DFT results

Q: What does r2SCAN meta-GGA give for orthorhombic intermetallic La2NiPd (space group Amm2)?
A: The resistivity × MFP, worst axis is 17.5 ×10⁻¹⁶ Ω m².